First-principles data

With r2SCAN+rVV10, we obtain for the (11-20) surface of PdNiF6 [No. 148] (9.8 Å film) an ionisation energy of 8.62 eV.